{"formula": "cubic Al3Li4H13", "sg": "I-43m", "xc": "r2SCAN", "magnetic moment [μB/atom]": 0.00}
{"formula": "monoclinic KB5O7(OH)2·H2O", "sg": "P21/c", "xc": "r2SCAN+rVV10", "magnetic moment [μB/atom]": 0.00}
{"formula": "trigonal Mn5Cs2O9", "sg": "P-3m1", "xc": "r2SCAN+U", "magnetic moment [μB/atom]": 0.00}
{"formula": "triclinic AcICl3", "sg": "P-1", "xc": "r2SCAN+rVV10", "magnetic moment [μB/atom]": 0.00}
{"formula": "NiAs-type baria", "sg": "P63/mmc", "xc": "r2SCAN+rVV10", "magnetic moment [μB/atom]": 0.00}
{"formula": "monoclinic Pd2CsSb2", "sg": "C2/m", "xc": "r2SCAN+rVV10", "magnetic moment [μB/atom]": 0.00}
{"formula": "hexagonal Ru3LaSi2", "sg": "P6/mmm", "xc": "r2SCAN", "magnetic moment [μB/atom]": 0.00}
{"formula": "cubic scandium(III) hydride", "xc": "PBE", "magnetic moment [μB/atom]": 0.00}